## low-density amorphous InGaZnO4 (5.24 g/cm³), O atom (neighbours Ga at 1.82 Å (which has 4 O), In at 2.08 Å (4 O), In at 2.18 Å (6 O); 2.75 Å from the defect) at an O vacancy (charge +1; the missing O was bonded to 1 In, 1 Ga and 1 Zn; nearest metals In at 1.8 Å, Zn at 2.1 Å, Ga at 2.8 Å, In at 3.0 Å and Ga at 3.3 Å)
DFT-r2SCAN results
remark: not checked against measurements; a learned potential made the glass; this form is never the stable one in HSE06
contact hyperfine parameter for O-17: -49.2 MHz
principal ¹⁷O hyperfine coupling constant of smallest magnitude: -37.4 MHz
principal value of A(¹⁷O) with the second-largest magnitude: -37.5 MHz
largest-magnitude principal value of the ¹⁷O hyperfine tensor: -72.8 MHz